{"compound": "PtZrSe₃Te", "space_group": "Pm", "method": "r²SCAN+rVV10", "average Pt-site bond length (6 nearest neighbors) [Å]": 2.600}
{"compound": "LaFeO₃", "space_group": "Imma", "method": "ωB97X", "calculated E_gap [eV]": 8.52}